Computed values

- H loss from adsorbed N2H4 to give NH2NH* and H* on Rh(211) after preadsorption of 1.7 C5H5 per nm², 1.78 nm² cell: harmonic transition-state theory on rev-vdW-DF2 (remark: this method missed its lab check on clean surfaces' barriers; the search may have missed a lower arrangement of the layer) log₁₀ of the forward rate constant k_f (s⁻¹) at 200 °C 8.4, log₁₀ of the forward rate constant k_f (s⁻¹) at 300 °C 9.2, log₁₀ of the forward rate constant k_f (s⁻¹) at 400 °C 9.8, log10 of the reverse rate coefficient in s⁻¹ per surface site at 300 °C, for unit coverages of the reacting species 3.4